Simulation summary

With r2SCAN, we obtain for an O atom (bonded to 2 In and 1 Ga; 2.79 Å from the defect) at an O vacancy (charge +2; the missing O was bonded to 1 In, 1 Ga and 1 Zn; nearest metals Ga at 2.1 Å, In at 2.5 Å, Zn at 2.5 Å, In at 3.3 Å and Ga at 3.4 Å) in a-InGaZnO4 at a low density of 4.75 g/cm³ (remark: such values missed their lab check; a learned potential made the glass) a NQCC C_Q for ¹⁷O of 5.40 MHz and a quadrupolar asymmetry of 0.36.